Calculations on Sc2SbSe (space group Pnma) with PBEsol yield an atomic volume of 23 Å³/atom.
With PBEsol, we obtain for Ti2RuNiSb2 (space group I-42d) an atomic volume of 18 Å³/atom.
With r2SCAN, we obtain for AlGaO3 (space group P61) an atomic volume of 13 Å³/atom.
With PBEsol, we obtain for Mg4IrCu2 (space group R-3m) an atomic volume of 17 Å³/atom.
With r2SCAN, we obtain for Cu5Co3Ni6 (space group Cm) an atomic volume of 11 Å³/atom.
Calculations on H6SeSBr2 (space group R3m) with HSE06+D3 yield an atomic volume of 16 Å³/atom.
Calculations on Ni3Cu5 (space group Fmmm) with PBEsol yield an atomic volume of 11 Å³/atom.
With PBEsol, we obtain for AuZnPd2In2 (space group Cm) an atomic volume of 17 Å³/atom.
With rVV10, we obtain for Ti2SiAsTe2 (space group P-4m2) an atomic volume of 22 Å³/atom.
Calculations on Ti2Mo2Ru (space group I4/mmm) with r2SCAN+D3(BJ)-ATM yield an atomic volume of 15 Å³/atom.
Calculations on Sn3PtS8 (space group P-3m1) with r2SCAN+D3(BJ) yield an atomic volume of 22 Å³/atom.
With PET-MAD-S 1.6 (machine-learned potential), we obtain for CsRbTc2F12 (space group R-3m) an atomic volume of 17 Å³/atom.